Ba2Cu4Zn5 intermetallic (space group C2/m) | PET-OMat-S (machine-learned potential) (remark: without LO-TO splitting) | highest-frequency Γ mode without LO–TO splitting: 226 1/cm